Computed values

cubic Y2O3 in Ia-3, vacancy of Y, charge -2, spin 1/2, on the Y site with 6 O at a mean 2.28 Å, about C1 symmetry, nucleus: O with 4 Y at 2.26 to 2.33 Å, 2.79 Å from the atom with the most spin by HSE06 (remark: this charge is never the stable one) -> smallest-magnitude principal value of the ¹⁷O hyperfine tensor 0.99 MHz, oxygen-17 hyperfine interaction tensor eigenvalue with the middle absolute value 1.03 MHz, largest-magnitude principal value of the ¹⁷O hyperfine tensor -20.6 MHz, core-polarisation term of the isotropic ¹⁷O HFCC 5.93 MHz
Si in Fd-3m, struck Si lattice atom, bonded to 4 Si, 144-atom cell at 0 K, kicked along [0.77 -1 0.16], 43° from pointing at a bonded neighbour, on a line that passes 0.7 Å from the Si atom 3.8 Å ahead, one trajectory after a recoil of 14.3 eV by r²SCAN molecular dynamics -> recoil atom kinetic energy after 3.42 fs 13.58 eV, recoil atom kinetic energy after 5.77 fs 12.39 eV, recoil atom kinetic energy after 8.25 fs 10.87 eV, recoil atom kinetic energy after 10.9 fs 9.44 eV, recoil atom kinetic energy after 16.7 fs 8.05 eV, recoil atom kinetic energy after 24.54 fs 6.40 eV
one adsorbed Cu atom on an Hf(0001) substrate by transition-state theory on PBEsol (remark: the same calculation in r2SCAN+rVV10 missed its lab check on barriers; only a scale, as the barrier is under 3 kT) -> single-path hopping rate in the most favorable direction at 250 °C 1.4e+11 s⁻¹, single-path hopping rate in the most favorable direction at 400 °C 2.5e+11 s⁻¹
a free-standing (001) film of 6 cation layers cut from tetragonal (P42/nmc) HfO2, indexed on a 3.6 × 3.6 × 5.2 Å cell, with 1 × (O replaced by NH) on each face per 25 Å² cell by r²SCAN on r²SCAN+rVV10 geometries (remark: not checked against measurements; it may have no barrier to the lower form; sensitive to the arrangement of H; only metastable) -> absolute value of the vacuum-level discontinuity across the film 0.00 eV
Ag-segregated Cu(111)/3C-SiC(-1-1-1) coincidence interface, C-terminated, one solute atom per 0.72 nm², matched at 13:9 surface cells, rotated by 13.9°, SiC strained by -1.4% and -1.4% by r2SCAN (remark: not checked against measurements; an idealized interface, with no sites tried inside the SiC; includes a transfer of charge that parted faces wouldn't have) -> E_seg^FS, solute from a bulk substitutional site in Cu to the SiC fracture surface (negative = binding) 0.00 eV
gas-phase ligand exchange MoCp(CO)2(NO) + AlH3 → MoH(CO)2(NO) + AlH2Cp by PW6B95-D3(BJ)//ωB97X-D3(BJ) (remark: not checked against measurements; one step's saddle wasn't found in DFT) -> enthalpy of the singlet transition state for step 1 of 2 relative to the separated reactants at 298 K 21.4 kJ mol⁻¹
amorphous In-Zn-O with In:Zn = 1:3, Zn atom (bonded to 4 O; 3.57 Å from the defect) at an O vacancy holding one H (charge -1; as H on metal; the missing O was bonded to 1 In and 3 Zn; nearest metals Zn at 1.5 Å, Zn at 1.8 Å, In at 2.0 Å, Zn at 2.5 Å and Zn at 3.1 Å) by LAK on r²SCAN geometries (remark: such values missed their lab check; a learned potential made the glass; it may ionize in a larger cell; metals trap two of the electrons, and in HSE06 such forms are almost never as stable as charge +1) -> ⁶⁷Zn C_Q 15.9 MHz
the gas-phase reaction Y(NH2)3 → Y(NH2)2 + NH2 by PBE0-D3(BJ) (remark: not checked against measurements) -> bond dissociation enthalpy, ΔH_298 391.8 kJ mol⁻¹, reaction entropy ΔS_r (298 K, 1 bar) 164 J/(mol K)
amorphous Ga-Zn-O with Ga:Zn = 5:1, Ga atom (bonded to 5 O; 3.93 Å from the defect) at an O vacancy holding two H (charge 0; as two H on metals; the missing O was bonded to 3 Ga; nearest metals Ga at 1.6 Å, Ga at 2.0 Å, Ga at 2.1 Å, Ga at 3.5 Å and Ga at 3.5 Å) by r2SCAN (remark: not checked against measurements; a learned potential made the glass; with the core hole its sign may differ) -> Ga 1s binding energy shift without final-state effects, relative to the Ga average in the defect-free film 0.03 eV, Ga 1s binding energy shift without final-state effects, relative to the same atom in the absence of the defect -0.15 eV
InGaZnO₄ in a low-density amorphous state at 4.75 g/cm³, O atom (neighbours Ga at 1.80 Å (which has 4 O), Zn at 1.90 Å (4 O), Zn at 2.01 Å (4 O); 1.72 Å from the defect) at an O vacancy (charge +2; the missing O was bonded to 1 In, 1 Ga and 1 Zn; nearest metals Zn at 1.7 Å, In at 2.3 Å, Ga at 2.3 Å, Ga at 3.3 Å and Zn at 3.5 Å) by r²SCAN ΔSCF (remark: not checked against measurements; a learned potential made the glass; without the cell's charged background, about 0.2 eV higher per unit of positive charge) -> O 1s core-level binding energy shift relative to the O average in the defect-free film 0.68 eV
gas-phase dissociation Te(vinyl)2⁻ → Te(vinyl)⁻ + C2H3 by ωB97M-V//ωB97X-D3(BJ) (remark: not checked against measurements; the ion is at best metastable) -> dissociation energy D_0 0.34 eV
zinc-blende GaAs in F-43m, O on As's site next to interstitial H, in its lowest form at each charge by HSE06 (remark: it may have changed its form) -> defect level (+2/0) above E_v with -2% biaxial strain in the (001) plane, in the energetically preferred orientation 0.250 eV
polar orthorhombic (Pca21) Hf0.5Zr0.5O2 with Fe on 6.25% of the cation sites and compensating vacancies on 1.56% of the O sites, stress-free, one quasi-random Hf15Zr15Fe2O63 cell, lowest unconstrained path found for polarization reversal in 32 formula units by PBEsol (remark: not checked against measurements) -> polarization reversal barrier 35.5 meV per formula unit
interstitial H near the interface of monoclinic ZrO2(001) on amorphous SiO2, 4.7 Å into the monoclinic ZrO2 from interface 1, bonded to 1 O at charge +1, bonded to 3 Zr at charge -1 by HSE06 (remark: one site in one model) -> total spin magnetic moment (q = +1) 0.00 Bohr magnetons, d(H–O), shortest bond of the H atom, q = +1 0.964 angstrom, IAO charge of the H atom, charge state +1 0.37 e
nitrided SiO₂ on (110) silicon, O atom (bonded to 2 Si at 1.60 to 1.66 Å with an angle of 158°; 3.2 Å from the defect's centre; 0.7 Å into the amorphous SiO2 from the interface) at a Si dangling bond (backed by three Si, a centre of the Pb family) (charge -1; 0.4 Å into the Si from the interface) in a stack by PBEsol ΔSCF on HSE06 geometries (remark: atoms' shifts narrowly missed their lab check; one small model of the interface) -> O 1s binding energy shift relative to the average inside the defect-free amorphous SiO₂ -1.38 eV, oxygen 1s chemical shift excluding final-state screening, referred to the average photoemission line inside the amorphous SiO₂ film without the defect -0.41 eV, screening contribution to the O 1s binding-energy shift with respect to the average inside the a-SiO₂ without the defect -0.97 eV
Lu2Ir3Si5 in Ibam, r2SCAN structure, axes c < a < b by LAK + Boltzmann transport with a constant mean free path (remark: the same calculation in r2SCAN missed its lab check) -> apparent carrier concentration from the magnitude of the mean Hall coefficient at 295 K 1.60 ×10²² cm⁻³, Hall mobility per nm of mean free path at 295 K 1.34 cm² V⁻¹ s⁻¹
alpha-quartz SiO₂ in P3₂21, oxygen self-interstitial, charge -1, spin 1/2, about C1 symmetry, nucleus: Si with 5 O at 1.64 to 1.80 Å, 1.7 Å from the atom with the most spin by DD-PBE0 on HSE06 geometries -> N↑ − N↓ in the atom's Voronoi cell -0.018 electrons
amorphous In-Zn-O with In:Zn = 5:1, O atom (bonded to 3 In; 3.10 Å from the defect) at interstitial H (charge -1; as a hydroxyl; nearest metals In at 2.6 Å, In at 2.7 Å, In at 2.8 Å, In at 2.9 Å and In at 2.9 Å) by r2SCAN (remark: such values missed their lab check; a learned potential made the glass; it may ionize in a larger cell; metals trap two of the electrons, and in HSE06 such forms are almost never as stable as charge +1; includes a lasting rearrangement of the glass) -> nuclear quadrupole coupling constant C_Q of ¹⁷O 4.08 MHz, quadrupolar asymmetry parameter η_Q 0.18
clean (100) surface of TiN, O atom (bonded to C, and to Ti of the surface; one of 2 alike) of intact adsorbed CO2, coverage 0.86 per nm² by r²SCAN+rVV10 -> oxygen–carbon bond length 1.27 angstrom, O–Ti bond length to the surface 2.21 angstrom, perpendicular height above the outermost heavy atom of the adsorbate-free substrate 1.9 angstrom
gaseous HfF4(NH3), name: amminetetrafluorohafnium by ωB97M-V//ωB97X-D3(BJ) -> energy change of the cation on relaxation from the neutral geometry (cation consists of weakly bound fragments) -2.33 eV
a-Si₃N₄ with 4.3 NH₂/nm² and 4.3 NH/nm², reaction N-H* + RuCpEt(CO)2 → N-RuEt(CO)2* + CpH (RuCpEt(CO)2 = dicarbonyl(cyclopentadienyl)(ethyl)ruthenium) at a full inhibitor layer of acetylacetone (enol) (bound by Hacac + NH2* → C5H7O2* + NH3; 3.4 per nm²), less one molecule per cell,, 1.16 nm² cell, gas at 10 Pa by transition-state theory on ωB97M-V//r²SCAN+rVV10 (remark: not checked against measurements; its edge-sharing tetrahedra may be unusually reactive; one patch of a glass that a learned potential made; the separated products may be too high; the slab has a lower form; with estimated vibrations) -> log10[k_des(product) (s⁻¹)] at 250 °C 12.5
Ge in Fd-3m, non-dissociated 60° dislocation, Burgers vector 1/2⟨110⟩, line along ⟨110⟩, glide plane (111), core structure: shuffle set, reconstructed, split or spread over 6 Å, dipole array with cores 18 Å apart by dielectric-dependent r²SCAN hybrid on r²SCAN geometries (remark: the same calculation in HSE06 missed its lab check; the cell has little or no gap, so it may not be converged; an electronic state is unsure) -> highest occupied electronic state referenced to the bulk valence band edge (bulk E_g = 0.59 eV) 0.12 eV, lowest unoccupied state above the bulk valence band maximum, for a bulk band gap of 0.59 eV 0.17 eV
interstitial H near the interface of Si3N4 on the polar faces of GaN, 0.0 Å into the amorphous Si3N4 from interface 2, the N face, (000-1), of GaN against Si3N4, bonded to 1 N at charge +1, bonded to 1 N at charge -1 by HSE06 (remark: one site in one model; the H stays a proton, with its electrons on the stack's own atoms) -> total spin magnetic moment (q = 0) 1 Bohr magnetons, d(H–N), shortest bond of the H atom, q = 0 1.016 angstrom, IAO charge of the H atom, charge state 0 0.29 e, largest Hirshfeld atomic magnetic moment, on Si, in charge state 0 0.50 Bohr magnetons
clean NiSi(010) with adsorbed SiH₃Cl, face indexed in Pnma with b the shortest axis, coverage 0.89 per nm², reacted: split into SiH3 (on Ni and Si) and Cl (on Si), 1 Si-Cl bond opened by RPBE (remark: not checked against measurements; the thin slab distorts; the surface is metastable, as it has a lower form; other products may be lower) -> energy change on reactive adsorption of the gas-phase molecule (negative if exothermic) -0.89 eV